Computed values

Calculations on a free-standing (111) slab of cubic (Fm-3m) ZrO2 with 5 cation layers (with 2 × (O replaced by 2 F) on each face per 45 Å² cell) with r2SCAN+rVV10 (remark: not checked against measurements; the film left that phase as it relaxed, and what it became depends on the search) yield an average bond length of surface F bonded to 1 cation of 1.89 Å, a mean net atomic charge from Bader analysis for surface fluorine bound to 1 cation of -0.66 e, an average metal–fluorine bond distance for surface F bonded to 3 cations of 2.32 Å, a mean Bader charge of 3-coordinate fluorine at the surface of -0.78 e, an average metal–oxygen bond distance for surface O bonded to 3 cations of 2.12 Å and a mean Bader charge of 3-coordinate oxygen at the surface of -1.31 e.
Calculations on a vanadium interstitial in c-boron nitride (in the lowest form on its migration path) with DFT (PBEsol) (remark: a rival form or path lies close; not checked against measurements) yield an algebraically smallest eigenvalue of Pij, the elastic dipole tensor, in the +2 charge state with EF at the valence-band edge (positive if the crystal expands) of 30.8 eV, a second-largest principal value of the elastic dipole tensor Pij at q = +2 with the Fermi level at the valence band edge (positive sign for expansion) of 52.1 eV and an elastic dipole tensor, max. principal value (q = +2, EF at VBM, > 0 for expansion) of 52.1 eV.
With r2SCAN meta-GGA, we obtain for an In atom (with a share of the trapped electrons; neighbours O at 2.10, 2.15, 2.32 and 2.49 Å; nearest metal Zn at 2.54 Å; 1.97 Å from the defect) at an O vacancy with one H 2.2 Å away (charge -1; as H on metal; the missing O was bonded to 2 In and 1 Zn; the metals nearest to the vacant site are Zn at 1.7 Å, In at 2.0 Å, In at 2.4 Å, Zn at 2.9 Å and Ga at 3.5 Å) in amorphous multicomponent oxide with In, Ga and Zn cations in a mole ratio of 2:1:2 (remark: a learned potential made the glass; metals trap two of the electrons, and in HSE06 such forms are almost never as stable as charge +1) a ns(defect) − ns(no defect) within the same atom's sphere of 0.21.
With rev-vdW-DF2//r2SCAN+rVV10, we obtain for the etch step (*N)2(*NH)SiCl + HCl(g) + H2O(g) → (*N)(*NH)SiCl2 + *NH + H2O(g) (HCl breaking the Si-N back bond (to *N), with H2O as the proton's relay) on NH2/NH-terminated β-Si3N4(0001) (6.0 NH2/nm², 6.0 NH/nm²) (1.50 nm² cell) (remark: r2SCAN+rVV10 missed its lab check on barriers; a higher saddle may lie on the way) a TS energy relative to isolated reactants of 1.35 eV and an activation barrier in the backward direction from an intermediate of 0.21 eV.
With r2SCAN+rVV10, we obtain for the ligand transfer F* + AlCl(CH3)2 → CH3* + AlFCl(CH3), which hands CH3 to a top Ti atom (originally bonded to 4 O and 2 F) on fluorinated anatase TiO2(101) with an F coverage of 10.3 nm⁻² (1.16 nm² cell) a Bader charge of the reacting Ti atom at the transition state of 2.25 e, a Bader charge of the reacting F atom at the transition state of -0.86 e, a Bader charge of the reacting Al atom at the transition state of 2.43 e and a Bader charge of the reacting C atom at the transition state of -0.32 e.
With r2SCAN+rVV10, we obtain for the reaction Ge-S + HCl → Ge-Cl + H-S of one molecule with one Ge-S bond in GeS2 glass (at one 2.21 Å bond picked as typical, with the attacked Ge bonded to 4 S, and the leaving S to 2 Ge at an angle of 98° to the bond) (remark: a learned potential made the glass; leaves out any barrier to the bond's final parting) a zero-point energy (ZPE) contribution to the transition state energy, referenced to the isolated molecule and the empty glass of 0.00 eV.
With r2SCAN meta-GGA, we obtain for an O atom (bonded to 2 In and 1 Ga; 2.79 Å from the defect) at an O vacancy holding one H (charge -1; as H on metal; the missing O was bonded to 1 In and 2 Ga; nearest metals Ga at 1.6 Å, In at 1.7 Å, Ga at 2.1 Å, In at 3.5 Å and In at 3.6 Å) in amorphous multicomponent oxide with In, Ga and Zn cations in a mole ratio of 4:1:1 (remark: such values missed their lab check; a learned potential made the glass; it may ionize in a larger cell; metals trap two of the electrons, and in HSE06 such forms are almost never as stable as charge +1) a C_Q (e²qQ/h) of ¹⁷O of 3.46 MHz and an EFG asymmetry parameter η of 0.80.
With LDA on r2SCAN+rVV10 geometries, we obtain for a ferroelectric Pca2_1 Hf0.5Zr0.5O2(001) film sandwiched between W(110) electrodes under short-circuit conditions (8 cation planes thick, ordered alloy, bcc W strained to fit the film, abrupt single-domain model, polarization counted from cubic fluorite, with Y in place of all the outermost cations and 1/2 O removed for each outermost cation at its top interface, at the bottom electrode) (remark: the same calculation in r2SCAN+rVV10 missed its lab check; includes any change in the interface's bonding) a ΔΦB for electrons (P away from electrode − P toward electrode) of -0.55 eV.
With r2SCAN+rVV10, we obtain for the reaction Zn(C2H5)2(g) → ZnC2H5* + C2H5* (dissociative adsorption; ZnC2H5 goes to the N atom and C2H5 to the Al atom) at two bonded surface atoms (bare Al and bare N) on clean (10-10) surface of AlN (1.23 nm² cell) (remark: this method missed its lab check on barriers; no saddle was found) a forward activation energy Ea (from the initial state) of 0.00 eV.
Calculations on MoOCl3(ads) → MoOCl2(ads) + Cl(ads) on Mo(110) at a Cl precoverage of 8.0 nm⁻² (1.12 nm² cell) with harmonic transition-state theory on r2SCAN+rVV10//rev-vdW-DF2 (remark: the same calculation in rev-vdW-DF2 missed its lab check on clean surfaces' barriers; the barrier may be too high, as the path starts above the reactants' lowest state; may be too fast, as any rise to the separated fragments isn't counted) yield a log10 of the reactive sticking coefficient at 300 °C, neglecting site blocking by the layer of -6.1.
Calculations on a C atom (bonded to H, O and 2 C) of intact adsorbed AlMe2(OiPr) on (111) surface of TiN with a full NH overlayer where the next nitrogen layer would lie (coverage 1.08 per nm²) with RPBE ΔSCF on r2SCAN+rVV10 geometries (remark: not checked against measurements; an idealized termination; the hole is probably overscreened in this small cell) yield a core-level C 1s binding-energy shift (relative to C bonded to H, O and 2 C in gaseous AlMe2(OiPr), after adding the adsorbate-free surface's work function) of -2.35 eV.
With ωB97M-V//ωB97X-D3(BJ), we obtain for the gas-phase dissociation LaCl3(py)⁺ → LaCl3 + pyridine⁺ (py: pyridine) (remark: not checked against measurements) a dissociation energy (T = 0 K) of 1.10 eV.
With r2SCAN meta-GGA, we obtain for an O atom (bonded to 2 Ga and 1 Zn; 2.92 Å from the defect) at interstitial H (charge -1; as a hydroxyl; nearest metals Ga at 2.4 Å, Ga at 2.5 Å, Ga at 2.5 Å, Ga at 2.6 Å and Zn at 2.6 Å) in amorphous ternary oxide containing gallium and zinc in a mole ratio of 5 to 1 (remark: not checked against measurements; a learned potential made the glass; metals trap two of the electrons; includes a lasting rearrangement of the glass; without the cell's charged background, about 0.2 eV higher per unit of positive charge; with the core hole its sign may differ) an initial-state contribution to the O 1s binding energy shift from the average over O atoms in the defect-free film of 0.13 eV and an initial-state O 1s core-level binding energy shift relative to the same atom in the defect-free structure of 0.12 eV.
With optB86b-vdW on r2SCAN geometries, we obtain for beryllium diffusion via vacancies in RuSi (ruthenium monosilicide) (No. 221) (on Ru's site, paired with a vacancy of Ru, rich limits set by the pure elements or spontaneous vacancies, ignoring other compounds) (remark: the same calculation in r2SCAN missed its lab check; an upper bound; diffusion in real samples may be far faster) an activation energy of diffusion with equilibrium vacancies, Ru-rich of 4.25 eV and an activation energy of diffusion with equilibrium vacancies, Si-rich of 3.65 eV.
Calculations on interstitial O near the interface of amorphous Al2O3 on amorphous InGaZnO4 (5.0 Å into the amorphous Al2O3 from interface 2, bonded to 1 O at charge +2, bonded to 3 Al at charge -2, Fermi level at the VBM of amorphous InGaZnO4, against O2 molecules) with HISS (remark: one site in one model; not converged with the cell's size; its depth differs with its charge; not checked against measurements) yield a formation energy, charge state +2 of -2.07 eV and a formation energy, charge state -1 of 3.68 eV.
With r2SCAN+rVV10, we obtain for a C atom (in C3H10NSi; bonded to 3 H and Si; one of 3 alike) of reacted SiMe3(NHSiMe3) (split into C3H10NSi (on Hf) and C3H9Si (on O)) on clean (001) face of HfO2 in the monoclinic phase (coverage 0.95 per nm²) (remark: the surface is metastable, as it has a lower form; other products may be lower) an interatomic distance between bonded C and H atoms of 1.09 Å, an interatomic distance between bonded C and Si atoms of 1.88 Å and a height above the topmost non-hydrogen atom of the adsorbate-free surface of 2.2 Å.
Calculations on the elementary step Ta(NH2)I5* → Ta(NH2)I4* + I* on the N-terminated (10-11) surface of ε-phase TaN with RPBE//rev-vdW-DF2 (remark: this method puts whole depositions too far uphill) yield a surface reaction energy ΔE, each adsorbate in its own cell of -3.02 eV.
With PBEsol on r2SCAN geometries, we obtain for bismuth diffusion via vacancies in Al3Ru2 (No. 139) (on Al's site, paired with a vacancy of Al) (remark: not checked against measurements) a solute–vacancy binding enthalpy at 0 K (positive when the pair is bound) of 0.83 eV.
With rev-vdW-DF2, we obtain for atomic H adsorbed on Al/Co-terminated CoAl(110) precovered with 14.3 O per nm² (0.91 nm² cell) (remark: the surface itself rearranges; the program warned about an electronic state; the layer rearranges into a lower form than its reference; the layer has a lower arrangement that the search missed; may include a further rebuilding of the surface; the layer is metastable) a d_min(H–Co), adsorbate H to surface Co of 1.60 Å and a d_min(H–Al), adsorbate H to surface Al of 2.02 Å.
Calculations on Si_Ga-O_As in GaAs (gallium arsenide) (charge +2, Cs symmetry, local vibrational mode: the 2nd highest of 4) with RPBE at r2SCAN's lattice yield a harmonic vibrational frequency (64-site supercell, single k-point) of 394 1/cm.
Calculations on a shorted capacitor of wurtzite Al0.67Sc0.33N (0001) between Pt(111) electrodes (8 cation planes thick, ordered alloy with zigzag chains of the rarer cation, fcc Pt strained to fit the film, abrupt single-domain model, with Mo in place of the metal of the electrode's first plane at its top interface, polarized toward the top interface) with r2SCAN+rVV10 (remark: not checked against measurements; an electrode reconstructed) yield an out-of-plane polarization at the film center normalized to the bulk value of 98 %.
With transition-state theory on rev-vdW-DF2//r2SCAN+rVV10, we obtain for the ligand transfer O* + Hacnac → O-H* + acnac* (acnac = 4-iminopent-2-en-2-olate), which hands acnac to a top Mg atom (originally bonded to 5 O) on clean MgO(100) surface (1.41 nm² cell) (remark: not checked against measurements; the ligand ends on another atom) a base-10 logarithm of the forward rate constant in s⁻¹ at 150 °C, with the adsorbed state as the initial state of 9.8, a base-10 logarithm of the forward rate constant in s⁻¹ at 250 °C, with the adsorbed state as the initial state of 10.4 and a base-10 logarithm of the forward rate constant in s⁻¹ at 350 °C, with the adsorbed state as the initial state of 10.8.
Calculations on the point defect Sc_W in WC (tungsten carbide) (No. 187) (rich limits set by the pure elements or spontaneous vacancies, ignoring other compounds) with optB86b-vdW on r2SCAN geometries (remark: not checked against measurements; may not be converged with the cell's size) yield a Sc impurity formation energy in the W-rich limit, referenced to bulk Sc of 1.58 eV and a Sc impurity formation energy in the C-rich limit, referenced to bulk Sc of 1.09 eV.
With HISS, we obtain for the point defect N_O in theta-alumina (No. 12) (on the O site with 3 Al neighbours at a mean 1.79 Å, net spin 0 μB at charge +1 and 1 μB at charge 0) (remark: a lower electronic state was found; such barriers missed their lab check, and real ones can be far lower) a classical thermal barrier for hole capture from the 1D configuration-coordinate model, starting charge state 0 of 0.11 eV.
Calculations on gaseous MnCp(CO)2(OH2)⁺ (doublet, cation of: aquadicarbonyl(cyclopentadienyl)manganese) with B2GP-PLYP-D3(BJ)//ωB97X-D3(BJ) yield an electronic energy of the sextet relative to the doublet of 0.40 eV and a quartet–doublet electronic energy gap (EQ − ED) of 0.63 eV.
Calculations on the 11 O atoms (those within 4 Å of the defect) at an O vacancy (charge 0; the missing O was bonded to 4 Zn; nearest metals Zn at 1.6 Å, Zn at 1.8 Å, Zn at 1.9 Å, Zn at 2.6 Å and Ga at 3.5 Å) in amorphous multicomponent oxide with In, Ga and Zn cations in a mole ratio of 1:3:6 with r2SCAN meta-GGA (remark: not checked against measurements; a learned potential made the glass) yield a mean initial-state ΔEB(O 1s) relative to the same atoms with no defect of 0.02 eV.
With r2SCAN meta-GGA, we obtain for an extra Sn atom in amorphous Ta2O5 (charge +3, mean over cells' lowest sites) (remark: this method missed its lab check; a learned potential made the glass) a shortest Sn–X distance (X = any atom) of 2.06 Å.
Calculations on the gas-phase ion-pair formation e⁻ + HfCl3(NMe2) → HfCl3⁻ + NMe2⁺ (rearranged) + e⁻ with ωB97M-V//ωB97X-D3(BJ) (remark: not checked against measurements) yield a thermochemical threshold Eth(0 K) of 8.63 eV.
With r2SCAN+rVV10, we obtain for a slab of Pca2_1 Hf0.5Zr0.5O2(001) in contact on both sides with the Si face of short-circuited CoSi2(001) electrodes (8 cation planes thick, ordered alloy, fluorite-type CoSi2 strained to fit the film, abrupt single-domain model, polarization counted from cubic fluorite, with 1/2 O removed and 1/2 F added for each outermost cation at its top interface, polarized away from the top interface) (remark: not checked against measurements; the electrode is strained by up to 5.1%) an out-of-plane polarization at the film center normalized to the bulk value of 105 %.
Calculations on an extra Ru atom in amorphous WO3 (mean over cells' lowest sites) with HSE06 on r2SCAN geometries (remark: not checked against measurements; a learned potential made the glass) yield a charge-state transition level (+4/+3) referenced to the VBM of 1.78 eV.
With LDA on r2SCAN+rVV10 geometries, we obtain for a ferroelectric Pca2_1 ZrO2(001) film sandwiched between W(110) electrodes under short-circuit conditions (8 cation planes thick, bcc W strained to fit the film, abrupt single-domain model, polarization counted from cubic fluorite, with 1/2 O added and 1/2 H added for each outermost cation at its top interface) (remark: not checked against measurements) a change in mean electron barrier of both interfaces on polarization reversal (Pup − P_down) of -0.18 eV and an up-polarity energy with respect to down polarity of 0.04 J/m2.
Calculations on TiAl (P4/mmm) (L10 structure, in uniaxial strain normal to (001), lateral lattice held) with r2SCAN meta-GGA (remark: run without spin, though a magnetic state lies lower at the highest stress) yield a ΔV/V0 at 1.2% tensile strain of 1.2 % and a ΔV/V0 at 3% tensile strain of 3.0 %.